First-principles data

When a C atom (in C9H24HfN3; bonded to 3 H and N; one of 3 alike) of the adsorbed product of the step O-H* + Hf(NEtMe)4 → O-Hf(NEtMe)3* + HNEtMe on hydroxylated α-Al$_{2}$O$_{3}$(0001) surface with 15.3 bridging OH groups per nm² (surface coverage 0.73 nm⁻²) is calculated with PBEsol ΔSCF on r2SCAN+rVV10 geometries (remark: not checked against measurements; the product may have lower forms), the carbon 1s core-electron binding-energy shift relative to C bonded to 3 H and N in gaseous Hf(NEtMe)4, averaged over 4 such atoms is -1.48 eV.
We ran HSE06 ΔSCF on r2SCAN+rVV10 geometries on a C atom (bonded to 3 H and Si; one of 3 alike) of intact adsorbed SiHMe3 on HfO$_{2}$(001) (monoclinic, clean surface) (surface coverage 0.95 nm⁻²) (remark: not checked against measurements; the surface is metastable, as it has a lower form; at best metastable, as a reacted form is lower) and found that its core-level C 1s binding-energy shift (relative to C bonded to 3 H and Si in gaseous SiHMe3) is 0.02 eV.
When a C atom (in C13H17Hf; bonded to 3 H and C; one of 2 alike) of the adsorbed product of the step O-H* + Hf(MeCp)2Me(OMe) → O-Hf(MeCp)2Me* + MeOH on α-cristobalite SiO2(101) with 4.9 single silanols per nm² (coverage 0.61 per nm²) is calculated with HSE06 ΔSCF on r2SCAN+rVV10 geometries (remark: not checked against measurements; the product may have lower forms), the core-level C 1s binding-energy shift (relative to C bonded to 3 H and C in gaseous Hf(MeCp)2Me(OMe)) is -0.30 eV.
We ran r2SCAN ΔSCF on r2SCAN+rVV10 geometries on a C atom (in CH3; bonded to 3 H, and to Al of the surface) of the adsorbed product of the step AlMe3 → AlMe2* + Me* on adsorbate-free Al (111) facet (surface coverage 0.91 nm⁻²) (remark: not checked against measurements; the product may have lower forms) and found that its ΔBE(C 1s) vs. C bonded to 3 H and Al in AlMe3(g) (adsorbate-free surface work function added) is -2.29 eV, its initial-state part of the C 1s shift (relative to C bonded to 3 H and Al in gaseous AlMe3, after adding the adsorbate-free surface's work function) is 0.28 eV and its final-state (screening) part of the C 1s shift (relative to C bonded to 3 H and Al in gaseous AlMe3, after adding the adsorbate-free surface's work function) is -2.57 eV.
We ran PBEsol ΔSCF on r2SCAN+rVV10 geometries on a C atom (bonded to 2 H, N and C; C-N 1.46 Å, C-C 1.53 Å; one of 2 alike) of intact adsorbed Hf(NEtMe)4 on bare Si(100) p(2×2) surface with tilted dimers (surface coverage 0.42 nm⁻²) (remark: not checked against measurements) and found that its ΔBE(C 1s) vs. gas-phase TEMAHf (reference C bonded to 2 H, N and C) is -0.25 eV.
We ran r2SCAN ΔSCF on r2SCAN+rVV10 geometries on a C atom (bonded to 3 H and C) of intact adsorbed (1,3-cyclohexadiene)(methylcyclopentadienyl)iridium on bare Cu(111) (coverage 0.67 per nm²) (remark: not checked against measurements; partly dissociated, with a bond stretched by over 18%) and found that its core-level C 1s binding-energy shift (relative to C bonded to 3 H and C in gaseous Ir(MeCp)(chd), after adding the adsorbate-free surface's work function) is -0.98 eV, its initial-state part of the C 1s shift (relative to C bonded to 3 H and C in gaseous Ir(MeCp)(chd), after adding the adsorbate-free surface's work function) is 1.05 eV and its final-state (screening) part of the C 1s shift (relative to C bonded to 3 H and C in gaseous Ir(MeCp)(chd), after adding the adsorbate-free surface's work function) is -2.03 eV.
When a C atom (in C2H6Ga; bonded to 3 H and Ga; one of 2 alike) of the adsorbed product of the step O-H* + GaMe3 → O-GaMe2* + CH4 on hydroxylated m-ZrO$_{2}$($\bar{1}$11) at a bridging OH coverage of 4.5 nm⁻² (surface coverage 0.75 nm⁻²) is calculated with r2SCAN ΔSCF on r2SCAN+rVV10 geometries (remark: not checked against measurements; the product may have lower forms), the C 1s core-level shift relative to C bonded to 3 H and Ga in gas-phase GaMe3 is -1.18 eV, the initial-state C 1s core-level binding-energy shift (reference: C bonded to 3 H and Ga in gaseous GaMe3) is 0.07 eV and the ΔE$_{FS}$(C 1s) vs. C(3 H, Ga) in GaMe3(g) is -1.25 eV.
We ran PBEsol ΔSCF on r2SCAN+rVV10 geometries on a C atom (bonded to H, 2 C and Ru; one of 4 alike) of intact adsorbed tricarbonyl(1,3-cyclohexadiene)ruthenium on pristine RuAl (110) facet (surface coverage 1.00 nm⁻²) (remark: not checked against measurements) and found that its core-level C 1s binding-energy shift (relative to C bonded to H, 2 C and Ru in gaseous Ru(chd)(CO)3, a mean over 4 such atoms, after adding the adsorbate-free surface's work function) is -1.87 eV.
When a C atom (bonded to H and 2 C, and to 3 Ta of the surface; one of 2 alike) of intact adsorbed HfCp(NMe2)3 on adsorbate-free Ta (110) facet (surface coverage 0.81 nm⁻²) is calculated with RPBE ΔSCF on r2SCAN+rVV10 geometries (remark: not checked against measurements; partly dissociated, with a bond stretched by over 18%), the core-level C 1s binding-energy shift (relative to C bonded to H, 2 C and Hf in gaseous HfCp(NMe2)3, after adding the adsorbate-free surface's work function) is -0.42 eV.
We ran r2SCAN ΔSCF on HSE06 geometries on a C atom (bonded to 1 O at 1.46 Å and 3 Si at 1.82 to 1.93 Å; 2.6 Å from the defect's centre; 0.8 Å into the 4H-SiC from the interface) at N on C's site with added H (charge +2; 0.5 Å into the 4H-SiC from the interface) in a stack of SiO$_{2}$ on (11$\bar{2}$0)-oriented SiC (4H polytype) (remark: atoms' shifts narrowly missed their lab check; one small model of the interface) and found that its E$_{B}$(C 1s) − ⟨E$_{B}$⟩(C 1s inside defect-free 4H-SiC) is 2.78 eV.
We ran PBEsol ΔSCF on r2SCAN+rVV10 geometries on a C atom (in C6H18HfN3; bonded to 3 H and N; C-N 1.47 Å) of the adsorbed product of the step O-H* + Hf(NMe2)4 → O-Hf(NMe2)3* + HNMe2 on amorphous InGaZnO4 with 6.9 OH per nm² (coverage 0.86 per nm²) (remark: not checked against measurements; one small patch, and a learned potential made the glass; the surface is metastable, as it has a lower form; the product may have lower forms) and found that its core-level shift of C 1s, referenced to C bonded to 3 H and N in isolated Hf(NMe2)4, mean of 8 such atoms is -0.22 eV.